When C on Si's site next to Hf on Si's site in α-quartz SiO2 (P3221) (charge 0, atom: C with 4 O at 1.36 to 1.41 Å, part of the defect) is calculated with r2SCAN ΔSCF (remark: such values missed their lab check), the C 1s core-level shift with respect to C_Si in the 0 charge state is -0.55 eV, the initial-state contribution to the C 1s core-level shift relative to substitutional C on the Si site in charge state 0 is -0.47 eV and the final-state component of the C 1s CLS (vs. C_Si with q = 0) is -0.08 eV.
We ran HSE06 hybrid DFT on a vacancy of Ga next to a vacancy of O in InGaZnO4 (P2/m) (Ga and Zn ordered in rows, charge 0, spin 1/2, on the O site with 2 Ga and 2 Zn at a mean 1.99 Å, about C1 symmetry, nucleus: In with 6 O at 2.10 to 2.26 Å, 4.75 Å from the atom with the most spin) (remark: the isotropic part lacks core polarization) and found that its smallest-magnitude principal value of the ¹¹⁵In hyperfine tensor is -12.1 MHz, its A(¹¹⁵In) principal value (second largest in magnitude) is -13.4 MHz and its largest-magnitude principal value of the ¹¹⁵In hyperfine tensor is -13.5 MHz.